Cu2CdSnTe3.6Se0.4 [I-42m], random alloy / DFT-HSE06 / bandgap to the lowest conduction state at the zone-edge wave vector (0.5, 0.5, 0) 0.73 eV
Ba0.9Ca0.1MoO4 [I41/a], random alloy / DFT-HSE06 / separation between the VBM and the conduction-band edge close to wave vector (0.38, 0.36, 1) 5.62 eV